Rb2LiGaF6 (space group Fm-3m) was studied in DFT-r2SCAN, where its ΔE_f equals -3.09 eV atom⁻¹.
LaCu (space group Cmcm) (no spin) was studied in DFT-r2SCAN, where its ΔE_f equals -0.15 eV atom⁻¹.
Within DFT-r2SCAN, Sc2Mg2Hf (space group R-3m) is found to have a ΔE_f of 0.02 eV atom⁻¹.
Within DFT-r2SCAN, Bi5Ti2O12 (space group C2/m) is found to have a ΔE_f of -1.87 eV atom⁻¹.
fcc lanthanum (space group Fm-3m) was studied in DFT-r2SCAN, where its ΔE_f equals 0.01 eV atom⁻¹.
Ca2Sb2O7 (space group Imma) was studied in r2SCAN+rVV10, where its ΔE_f equals -2.43 eV atom⁻¹.
Cu8Al15SiO32 (space group C2/m) was studied in r2SCAN+U, where its ΔE_f equals -2.61 eV atom⁻¹.
Cd16Zn16Se31S (space group Imm2) was studied in HSEsol, where its ΔE_f equals -0.78 eV atom⁻¹.